DFT results

Formula & Symmetry & Case & Theory & Result \\
\hline
TaNb2WC4 & R3m & (11-20) surface, 7.8 Å film & DFT-r2SCAN & mean nearest-neighbour (NN) spacing 2.104 Å; film thickness t from the outermost nuclear positions 6.460 Å; shortest interatomic distance d$_{min}$ 1.998 Å \\
Al$_{3}$Nb$_{5}$ & - & (101)-cut slab, about 11 Å thick & DFT-HSE06 & WF 4.3 eV \\